- ZnPdF₆ (No. 148), (011̄2)-oriented surface: HSE06, as a correction to r²SCAN+rVV10 ionisation energy by HSE06 11.01 eV, electron affinity by HSE06 7.08 eV
- 2H-tungsten ditelluride (No. 194): r²SCAN+D4 shear modulus 30 GPa, Young's modulus 72 GPa; vs measured: WTe2 (Pmn21): Young's modulus = 149.1 GPa (monolayer)